SnPd5As2 (space group Immm) | optB86b-vdW | theoretical band gap 0.00 eV
SnCaS2 (space group P4/nmm), Pmn2₁ symmetry before optimization | DFT (PBEsol) | elastic Debye temperature 329.2 K